Simulation summary

* Au5Pt3 (space group P4/mmm): MACE-MPA-0 (machine-learned potential) enthalpy of formation 0.05 eV per atom
* I6In2Pb (space group R3, #146): vdW-DF-C09 lowest zone-centre optic mode frequency (negative when imaginary) 28.77 cm-1
* Cs2Mg2PSb (space group P4mm, #99): DFT-PBEsol orientationally averaged effective hole mass (harmonic average) 0.579 mₑ, modulus of rigidity (Hill average) 15.48 GPa, VRH-averaged elastic modulus E 37.19 GPa, c11 54.72 GPa, c12 6.59 GPa
* chalcopyrite CdP2Si, +3.6% uniaxial strain parallel to [110]: DFT (r2SCAN) unit cell dimension a 5.801 Å, cell parameter along the c axis 10.23 Å, ρ 3.907 g/cm^3, average nearest-neighbor distance 2.335 Å, minimum distance from P to its nearest neighbors 2.255 Å, largest P–ligand distance in the first coordination shell 2.612 Å [expt.: unstrained CdP2Si (I-42d): a = 5.678 Å; unstrained CdP2Si (chalcopyrite, I-42d): density 4 g/cm³]
* BiCa2LaO6 (space group C2/m, #12): DFT-PBEsol polycrystalline transverse sound velocity 2.878 km/s, θ_D^el 389.4 K
* FeRh2In (space group P4/mmm), -4.5% uniaxial strain along [100]: AM05 magnetization M 1.06 μB/atom
* ScSnSr (space group P4/nmm, #129): DFT-PBEsol (remark: without LO-TO splitting) highest Γ-point phonon frequency 210 cm-1
* As4Cd2SiSn (space group I-4, #82): SOGGA B_0 63 GPa
* C15 Laves phase TaV2, uniaxial [110] strain of -3%, laterally clamped: DFT (LDA) calculated band gap E_g 0.00 eV [expt.: unstrained TaV2 (C-15, Fd-3m): band gap 0 eV (a metal, no gap)]
* BrClSr (space group R-3m, #166), (11-20) in-plane biaxial strain of +1%: DFT (r2SCAN) (remark: without LO-TO splitting) highest Γ-point phonon frequency 174 cm-1
* CaO6SiTe (space group P-6c2, #188): MACE-MPA-0 (machine-learned potential) c44 27.14 GPa, isotropic Poisson ratio (VRH) 0.304, polycrystalline P-wave velocity 6.513 km/s, polycrystalline transverse sound velocity 3.458 km/s, θ_D^el 496.6 K
* SrCa5Ge2O2 (space group I4/mmm): r²SCAN+rVV10 (remark: doubtful: the cell and its end members may not have kept one structure) mixing energy relative to Ca3GeO and Sr3GeO in the Pm-3m structure 15.67 meV atom⁻¹